Calculated properties

Compound  Symmetry  Functional  Result
BaCu2O4  I41/a  HSE06 hybrid DFT  computed E_gap 2.26 eV
NiAgAl  P4mm, No. 99  r2SCAN meta-GGA  density ρ 7.86 g/cc; formation energy ΔEcp relative to the most competing phases 68 meV/atom; E_coh 4.09 eV/atom; DOS at EF 0.36 per eV per atom